DFT results

## low-cristobalite SiO2(101) (single-silanol coverage: 4.9 nm⁻²), band of the O-H stretch of hydrogen-bonded OH bonded to Si (one mode per cell) at the reacting site after the step B-O-H* + Hf(NMe2)4 → B-O-Hf(NMe2)3* + HNMe2 (earlier: BCl3 binds at O-H and loses Cl as HCl, then H2O replaces the grafted group's Cl with OH, releasing HCl (twice)), 1.6 nm² cell
r²SCAN+rVV10 results
remark: such values missed their lab check in r2SCAN+rVV10; the product may have lower forms; rough for a hydrogen-bonded group
anharmonic vibrational frequency in the Morse approximation: 3112 cm-1

## β-Si3N4(10-10) with 4.5 NH2 and 4.5 NH per nm², band of the antisymmetric N-H stretch of hydrogen-bonded NH2 bonded to Si (2 modes per cell) at the reacting site before the step N-H* + SiMe3(NMe2) → N-SiMe3* + HNMe2, 1.3 nm² cell
r²SCAN+rVV10 results
remark: such values missed their lab check in r2SCAN+rVV10; rough for a hydrogen-bonded group
anharmonic vibrational frequency in the Morse approximation: 3372 cm-1